Calculated properties

Crystal & Space group & System & Functional & Work function [eV] \\
\hline
Ni2AuSn & Fm-3m & (110) surface, 8.8 Å film & LDA & 5.07 \\